Computed values

Formula  Space group  Functional  N(E) within ~0.2 eV of EF [states/eV per atom]
Cr3MnGa2  P4mm  rSCAN  0.677